Crystal & Symmetry & System & Theory & Theoretical smallest direct gap [eV] \\
\hline
thortveitite (O$_7$Sc$_2$Si$_2$) & C2/m & -2% biaxial strain in the (001) plane & DFT (PBEsol) & 4.583 \\